According to r²SCAN molecular dynamics, the recoil ejection of SiHF from the surface of slab of Si(100)-(2×1) with each dimer atom capped by one H and HF subsequently added at an areal density of 0.8 nm⁻² (outward momentum normal to the surface imparted to the entire SiHF moiety, attached via 2 Si–Si bonds with its Si lying 1.34 Å beneath the topmost atom, 1.18 nm² simulation cell, 0 K) (remark: this method missed its lab check on differences between elements' cohesive energies; the threshold for a recoil of one of its atoms alone could be quite different) has a threshold recoil energy of 5.97 eV and a ratio of the threshold recoil energy to the frozen-atom removal energy of 1.34. According to r²SCAN molecular dynamics, the recoil ejection of O from the surface of amorphous SiO2 with 4.1 Si-CH3 per nm² (O atom 1.86 Å below the topmost atom, with 2 O-Si bonds to the surface, recoil along the outward surface normal, 1.45 nm² cell, 0 K) (remark: not checked against measurements; a learned potential made the glass) has a threshold recoil energy of 10.2 eV and a ratio of the threshold recoil energy to the frozen-atom removal energy of 1.13. At the r²SCAN molecular dynamics level, the recoil ejection of SiF from the surface of β-Si3N4(0001) with 6.0 F and 6.0 NH per nm² (kick 25° from the outward normal at a random open azimuth to the group SiF as a whole, which has 3 Si-N bonds to the surface and whose Si lies 1.28 Å below the highest atom, 1.50 nm² cell at 0 K) (remark: not checked against measurements; the threshold for a recoil of one of its atoms alone could be quite different) shows a threshold recoil energy of 21.3 eV and a ratio of the threshold recoil energy to the frozen-atom removal energy of 1.61. At the r²SCAN molecular dynamics level, the recoil ejection of F from the surface of H-terminated Si0.5Ge0.5(100)-(2×1) (one H per dimer atom) after addition of 0.8 HF per nm² (F bonded to 1 surface Si atom and 0.76 Å lower than the highest atom, initial velocity along the outward normal, 1.22 nm² supercell, T = 0 K) (remark: not checked against measurements) shows a threshold recoil energy of 8.11 eV and a ratio of the threshold recoil energy to the frozen-atom removal energy of 1.36. According to r²SCAN molecular dynamics, the recoil ejection of Cl from the surface of clean TiN(100) surface after addition of 8.4 Cl/nm² (T = 0 K, cell area A = 0.71 nm², outward recoil ⊥ surface, outermost Cl bound to 1 surface Ti) (remark: not checked against measurements) has a threshold recoil energy of 3.65 eV and a ratio of the threshold recoil energy to the frozen-atom removal energy of 1.02.